Calculations on a neutral indium antisite on the yttrium site in monoclinic ordered YSc1.5In0.5N3 (space group C2/m, No. 12) (24-atom supercell, referenced to the pure elements) with TPSS (remark: doubtful: it includes the strain energy of another functional's geometry) yield a defect formation enthalpy ΔH_f of 4.06 eV.